First-principles data

According to r²SCAN+SOC, Ag2 Ba1 Sn2 (I4/mmm) has a density of states within about 0.2 eV of the Fermi energy of 0.353 states/eV per atom.